DFT results

At the rev-vdW-DF2 level, the reaction MoH2(cyclo[C(CHCH3)CHCHCHCH])(EtCp)* → MoH2(EtCp)* + cyclo[C(CHCH3)CHCHCHCH]* on Mo(110) shows a transition-state Mo–C bond length for the bond being broken of 2.99 Å, a magnitude of the TS imaginary frequency with the slab atoms held fixed of 68 cm-1, a Bader charge on the adsorbate in the transition state (net) of -1.71 e and a ZPE correction to the forward barrier of 0.01 eV.